Calculated properties

We ran r²SCAN on HSE06 geometries on Re on Si's site in 4H-SiC (P63mc) (4H polytype, charge 0, spin 1/2, on the hexagonal site of Si, about Cs symmetry, nucleus: C with 3 Si at 1.88 Å and 1 Re at 2.00 Å, 2.0 Å from the atom with the most spin, mean of 3 alike) (remark: a mean over unlike nuclei or directions) and found that its net spin on the atom (in its Voronoi cell) is 0.022 electrons.
When an oxygen–zirconium defect pair (O<sub>i</sub>–Zr<sub>Hf</sub>) in monoclinic hafnium dioxide (charge +1, spin 1/2, about C1 symmetry, nucleus: Hf with 7 O at 2.05 to 2.26 Å, 3.22 Å from the atom with the most spin) is calculated with PBEsol on HSE06 geometries (remark: this charge is never the stable one), the net spin on the atom (in its Voronoi cell) is 0.001 electrons.
We ran PBEsol on HSE06 geometries on tin replacing phosphorus (Sn<sub>P</sub>) in zinc-blende gallium(III) phosphide (F-43m, #216) (charge +1, spin 1, about C3v symmetry, nucleus: P with 4 Ga at 2.35 to 2.36 Å, 7.72 Å from the atom with the most spin, mean of 6 alike) (remark: the ground state is unsure) and found that its net spin on the atom (in its Voronoi cell) is 0.024 electrons.
We ran hybrid DFT (HSE06) on an oxygen–oxygen defect pair (O<sub>N</sub>–O<sub>N</sub>) in hexagonal boron nitride (at the measured lattice, charge -1, spin 1/2, about C1 symmetry, nucleus: B with 1 O at 1.41 Å, 1 N at 1.58 Å and 1 B at 1.63 Å, with the most spin) and found that its net spin on the atom (in its Voronoi cell) is 0.298 electrons, its net s spin on the atom (in its PAW sphere) is 0.010 electrons and its net p spin on the atom (in its PAW sphere) is 0.146 electrons.
When a titanium–silicon defect pair (Ti<sub>Si</sub>–Si<sub>N</sub>) in beta-silicon nitride (charge 0, spin 1/2, on the N site with 3 Si at a mean 1.73 Å, about Cs symmetry, nucleus: Si with 3 N at 1.85 to 1.99 Å, part of the defect, 2.64 Å from the atom with the most spin) is calculated with hybrid DFT (HSE06), the net spin on the atom (in its Voronoi cell) is 0.011 electrons and the net p spin on the atom (in its PAW sphere) is 0.006 electrons.
When Al on Si's site next to Si on Hf's site in HfSiO4 (I41/amd) (charge 0, spin 1/2, about C1 symmetry, nucleus: Hf with 8 O at 2.10 to 2.43 Å, 3.54 Å from the atom with the most spin) is calculated with hybrid DFT (HSE06) (remark: a lower, rearranged state exists), the net spin on the atom (in its Voronoi cell) is -0.003 electrons and the net d spin on the atom (in its PAW sphere) is -0.003 electrons.
When a tin–germanium defect pair (Sn<sub>Si</sub>–Ge<sub>Si</sub>) in alpha-quartz silicon dioxide (charge -1, spin 1/2, about C1 symmetry, nucleus: Si with 4 O at 1.58 to 1.63 Å, 3.34 Å from the atom with the most spin) is calculated with r²SCAN on HSE06 geometries (remark: a lower, rearranged state exists), the net spin on the atom (in its Voronoi cell) is 0.003 electrons.
We ran PBEsol on HSE06 geometries on chromium replacing silicon (Cr<sub>Si</sub>) in zinc-blende SiGe (F-43m, #216) (an ordered alloy, charge -1, spin 3/2, about C3v symmetry, nucleus: Ge with 4 Si at 2.40 to 2.41 Å, 6.06 Å from the atom with the most spin, mean of 6 alike) (remark: may be spin-contaminated) and found that its net spin on the atom (in its Voronoi cell) is -0.009 electrons.
When an oxygen–zirconium defect pair (O<sub>i</sub>–Zr<sub>La</sub>) in A-type lanthanum(III) oxide (charge 0, spin 1/2, about Cs symmetry, nucleus: La with 7 O at 2.37 to 2.71 Å, 2.55 Å from the atom with the most spin, mean of 2 alike) is calculated with DD-PBE0 on HSE06 geometries (remark: this charge is never the stable one), the net spin on the atom (in its Voronoi cell) is -0.002 electrons.
When a scandium–scandium defect pair (Sc<sub>Zr</sub>–Sc<sub>Zr</sub>) in monoclinic zirconium oxide (charge -1, spin 1/2, about C1 symmetry, nucleus: Sc with 7 O at 2.06 to 2.35 Å, part of the defect, 2.19 Å from the atom with the most spin) is calculated with hybrid DFT (HSE06) (remark: this charge is never the stable one), the net spin on the atom (in its Voronoi cell) is -0.008 electrons, the net s spin on the atom (in its PAW sphere) is -0.001 electrons, the net p spin on the atom (in its PAW sphere) is -0.002 electrons and the net d spin on the atom (in its PAW sphere) is -0.009 electrons.
We ran hybrid DFT (HSE06) on an indium-on-phosphorus antisite defect (In<sub>P</sub>) in zinc-blende indium(III) phosphide (charge +3, spin 1/2, about Cs symmetry, nucleus: In with 3 P at 2.49 to 2.56 Å and 1 In at 2.87 Å, 2.87 Å from the atom with the most spin, mean of 2 alike) (remark: this charge is never the stable one) and found that its net spin on the atom (in its Voronoi cell) is 0.145 electrons, its net s spin on the atom (in its PAW sphere) is 0.011 electrons, its net p spin on the atom (in its PAW sphere) is 0.114 electrons and its net d spin on the atom (in its PAW sphere) is 0.016 electrons.
We ran PBEsol on HSE06 geometries on a sodium–gold defect pair (Na<sub>i</sub>–Au<sub>Si</sub>) in diamond cubic silicon (Fd-3m, #227) (charge -1, spin 1/2, about C1 symmetry, nucleus: Si with 4 Si at 2.36 to 2.37 Å, 3.84 Å from the atom with the most spin) and found that its net spin on the atom (in its Voronoi cell) is 0.031 electrons.